Computed values

HgAlIO6 (P-31c, trigonal) was studied in r2SCAN, where its number of electrons in occupied 2p states per O atom equals 5.0 and its O 2p-band center vs. VBM (occupied states) equals -2.79 eV.
Within r2SCAN, the La-Fe-Sn compound LaFeSn2 (P-1, triclinic) is found to have a stiffness coefficient c11 of 120 GPa, a stiffness coefficient c12 of 38.2 GPa, a stiffness coefficient c13 of 58.6 GPa, a stiffness coefficient c22 of 96.1 GPa, a stiffness coefficient c23 of 56.7 GPa and a stiffness coefficient c33 of 88.1 GPa.
sodium tin bromide (Na2SnBr6) (P-31m, trigonal) was studied in r2SCAN+rVV10, where its ∂Eg/∂p equals -254 meV/GPa, its calculated band gap volume deformation potential equals 2.81 eV, its calculated hydrostatic deformation potential of the lowest direct gap (dE/d ln V) equals 2.81 eV and its bulk modulus (K) equals 11.1 GPa.
copper(II) aluminate (Fd-3m, cubic) was studied in r2SCAN, where its normalized volume derivative of the magnetic moment, (V/M)(dM/dV) equals 0.09 and its bulk modulus (K) equals 207 GPa.